First-principles data

Q: What does r2SCAN give for Mg2PtPd (space group Cmmm)?
A: The density of electronic states g(E) within roughly 0.4 eV on either side of the Fermi level is 0.230 states/eV per atom.

Q: What does HSE06 give for a (001)-oriented surface of KHSeO<sub>3</sub> (space group P-1) (d<sub>slab</sub> = 11.7 Å)?
A: The E<sub>surf</sub> is 0.07 J/m2.

Task: estimate the OFR2 result for Zr4Ti2Ge3 (space group Amm2) (remark: doubtful: it includes the strain energy of another functional's geometry).
Answer: mixing enthalpy with respect to P-62m Zr<sub>2</sub>Ge and P-62m Ti<sub>2</sub>Ge 113.0 meV atom⁻¹

Q: What does rVV10 give for a P<sub>Se</sub> center (site 2 of 3) in Re<sub>2</sub>SSe<sub>3</sub> (space group P-1) (site fraction 1/18)?
A: The total spin magnetic moment of the cell is 1 μ_B and the highest spin moment of any atom is 0.347 μ_B.

Q: What does LDA give for the (100) surface of SrCuGaN (space group P4/nmm) (15.0 Å film)?
A: The work function φ is 3.08 eV.

Task: estimate the SevenNet-0 (machine-learned potential) result for a neutral F<sub>i</sub> center in K<sub>2</sub>SiH<sub>6</sub> (space group Fm-3m) (36-atom supercell, elemental reference states).
Answer: defect formation energy -3.41 eV

Task: estimate the HSE06 result for a Hf<sub>Y</sub> center in YRhZn<sub>4</sub> (space group F-43m) (site fraction 1/4).
Answer: calculated energy gap between occupied and unoccupied states 0.000 eV

Task: estimate the HSE12s result for Sc4Li2Al3Ga (space group Amm2).
Answer: density of electronic states g(E) within roughly 0.4 eV on either side of the Fermi level 0.583 states/eV per atom and mixing enthalpy with respect to P4/mbm Sc<sub>2</sub>LiGa<sub>2</sub> and P4/mbm Sc<sub>2</sub>LiAl<sub>2</sub> 0.871 meV atom⁻¹

Q: What does LDA give for Sn substituting for Ga in Ga2S2Se (space group I41md) (1 in 12)?
A: The total spin magnetic moment of the cell is 1 μ_B and the highest spin moment of any atom is 0.327 μ_B.

Task: estimate the r2SCAN result for the (11-20) surface of PdAu2 (space group R-3m) (8.5 Å film).
Answer: calculated bandgap 0.00 eV

Q: What does PBEsol give for a neutral V<sub>O</sub> center (next to 2 Ti) in Ba<sub>3</sub>Ti<sub>2</sub>MoO<sub>9</sub> (space group P-3m1) (30-atom supercell, elemental reference states)?
A: The defect formation energy is 5.59 eV.

Q: What does SevenNet-0 (machine-learned potential) give for CrZn<sub>4</sub>Ir<sub>4</sub> (space group Cm)?
A: The G<sub>H</sub> is 29.29 GPa, the Young's modulus E in the Hill approximation is 82.72 GPa, the highest Γ-point phonon frequency of the simulation cell is 221.5 cm-1, the Poisson's ratio (Voigt–Reuss–Hill average) is 0.412, the v<sub>L</sub> (polycrystal) is 3.729 km s⁻¹ and the shear sound speed (polycrystalline) is 1.443 km s⁻¹.

Q: What does HSE06 give for La<sub>6</sub>Ge<sub>2</sub>AsTe<sub>3</sub> (space group P-1)?
A: The density of electronic states g(E) within roughly 0.4 eV on either side of the Fermi level is 0.218 states/eV per atom.

Q: What does HSE06 give for Ba4Sn3TeS12 (space group Pm)?
A: The median energy of optical excitations is 5.750 eV.

Q: What does MACE-MPA-0 (machine-learned potential) give for a Ca<sub>Mg</sub> center (site 1 of 4) in Mg<sub>9</sub>In<sub>2</sub>Al (space group P4/mmm) (site fraction 1/36)?
A: The substitution energy E<sub>sub</sub> is -0.14 eV.

Task: estimate the PBEsol+DMFT result for MgV<sub>4</sub>O<sub>10</sub> (space group P-1).
Answer: largest screened d-shell local moment in the paramagnetic phase 0.951 μ_B and largest instantaneous d-electron local moment 1.569 μ_B